First-principles data

| Crystal | Symmetry | Case | Theory | Result |
|---|---|---|---|---|
| Cr2TiV2O10 | P42nm | - | r2SCAN+U | D<sub>calc</sub> 4.62 g cm⁻³; energy relative to competing phases 59 meV atom⁻¹ |
| In<sub>3</sub>S<sub>4</sub> | R-3m | - | DFT (r2SCAN) | modulus of rigidity 16 GPa; modulus of elasticity 41 GPa |
| LiZr<sub>2</sub>ON<sub>2</sub> | I4/mmm | - | phonons alone in PBEsol, at 300 K | electron mean free path λ (300 K) 5.8 nm |
| LiMgPdAgSb<sub>2</sub> | Pmm2 | - | r2SCAN+rVV10 | D<sub>calc</sub> 6.47 g cm⁻³; energy relative to competing phases 60 meV atom⁻¹; cohesive energy of the solid 3.21 eV/atom; electronic DOS g(E<sub>F</sub>) 0.37 per eV per atom |
| HfTa<sub>2</sub>Sb | P4<sub>2</sub>/mmc | (211) surface plane | r2SCAN+rVV10 | surface formation energy 1.96 J/m2 |
| CoAl(BO3)2 | R32 | no spin | DFT (r2SCAN) | volume per atom 7.9 Å³/atom |
| Sc<sub>5</sub>Zr<sub>2</sub>TiN<sub>8</sub> | R-3m | - | DFT (r2SCAN) | modulus of rigidity 176 GPa; modulus of elasticity 422 GPa |
| Cs6O | Fd-3m | - | DFT (r2SCAN) | computed VBM–CBM gap 0.00 eV |
| Eu<sub>3</sub>Ag<sub>2</sub>In<sub>9</sub> | Immm | - | DFT (r2SCAN) | volume per atom 25.5 Å³/atom |
| Ti<sub>5</sub>Al<sub>2</sub>C<sub>3</sub> MAX phase | - | - | DFT (r2SCAN) | computed VBM–CBM gap 0.00 eV |
| RbNbS<sub>2</sub> | P6<sub>3</sub>/mmc | - | r2SCAN+rVV10 | magnetic moment 0.00 μ_B/atom |
| Fe<sub>2</sub>MoO<sub>6</sub> | Pbcn | - | r2SCAN+U | magnetic moment 0.00 μ_B/atom |